| Formula | System | Functional | Remark | Permittivity between fields of ±1 MV/cm (along c) | Polarization induced by 1 MV/cm (along c) [μC/cm²] | Energy density stored at 1 MV/cm (along c) [J/cm³] |
|---|---|---|---|---|---|---|
| anatase TiO2 co-doped with 4 Al and 4 Ta on Ti sites per 8 formula units | lowest arrangement found, stress-free, space group P2/c, the ideal anatase cell's axes a ≤ b, single domain at 0 K and fixed strain | r²SCAN+rVV10 with PBEsol's Born charges and ε∞ | this method missed its lab check | 14.5 | 1.20 | 0.60 |